Computed values

formula	symmetry	experiment	functional	remark	result
Sc3Pd2Ge4	C2/m	-	r²SCAN	-	elastic constant (C46) 0.7 GPa
La2GeSe	P4/mmm	-	r2SCAN+rVV10	-	interband ε2 (0.5 eV) 25; interband ε2 (0.75 eV) 24; interband ε2 (1 eV) 20; interband ε2 (1.25 eV) 13; interband ε2 (1.5 eV) 10; interband ε2 (2 eV) 7.6
Tl2BiSbS4	Imma	-	r2SCAN+rVV10	-	interband ε2 (0.5 eV) 1.9; interband ε2 (0.75 eV) 2.6; interband ε2 (1 eV) 3.9; interband ε2 (1.25 eV) 5.5; interband ε2 (1.5 eV) 8.6; interband ε2 (2 eV) 12
Mg3Pd4Bi	R-3m	-	r²SCAN	metallic, and in good metals electrons carry most of the heat	bulk over shear modulus 3.25; longitudinal sound speed 4.09 km/s; transverse sound speed 1.91 km/s; mean sound speed 2.15 km/s; Debye temperature 249 K; minimum lattice thermal conductivity 0.67 W/(m K)
Sr3Au4As2 (strontium gold arsenide)	C2/m, monoclinic	-	r2SCAN+rVV10	-	field gradient Vzz (As) -14.8 ×10²¹ V/m²; field gradient's asymmetry (As) 0.29; quadrupole coupling size (As) 111 MHz; highest NQR line (As) 56.3 MHz
K2PuO3	C2/m	-	r²SCAN	-	magnetisation 0.45 T
Li4FeW2SbO12	P1, triclinic	-	r2SCAN+U shifted to the HSE06 gap	-	refractive index at 589 nm (at 40° from c) 2.27; refractive index at 589 nm (at 30° from a) 2.28; refractive index at 589 nm (at 29° from b) 2.32
La3Rh2Ge3 (lanthanum rhodium germanide)	Cmcm, orthorhombic	-	r²SCAN	-	volume 23 Å³/atom
AuAlS2 (gold aluminum sulfide)	Ibam, orthorhombic	-	r2SCAN+rVV10	-	calculated least direct gap with spin-orbit coupling 1.76 eV
Sr2YbAsCl3	P4/mmm, tetragonal	-	r2SCAN+rVV10	-	hole mass (in the ab plane) 41 m_e; hole mass (along c) 8.3 m_e
chlorine	Cmce, orthorhombic	-	r²SCAN	-	r2SCAN gap without the coupling 2.57 eV
BaCu5In intermetallic	I-4m2, tetragonal	-	r²SCAN	-	field gradient Vzz (Ba) -6.94 ×10²¹ V/m²; field gradient's asymmetry (Ba) 0.00; quadrupole coupling size (Ba) 39.6 MHz; highest NQR line (Ba) 19.8 MHz; field gradient Vzz (In) -0.65 ×10²¹ V/m²; field gradient's asymmetry (In) 0.00
yttrium scandate	R-3, rhombohedral	YScO3 (phase not stated): band gap = 5.8 eV (film, co-sputtered on Ge)	HSE06	-	calculated least direct gap 6.34 eV; calculated band gap with spin-orbit coupling 6.20 eV
CoSI	C2/m, monoclinic	-	r2SCAN+rVV10	-	hole density of states mass 5.0 m_e; effective density of valence states at 300 K 2.8e+20 per cm³; distance to the next valence band 0.15 eV
SrInSn3	Pnma	-	r²SCAN	-	volume 30 Å³/atom
CsAgHgSe2 (cesium silver mercury selenide)	Cmme, orthorhombic	-	r2SCAN+rVV10	-	electron mass (along b) 0.18 m_e; electron mass (along a) 0.35 m_e; electron mass (along c) 0.39 m_e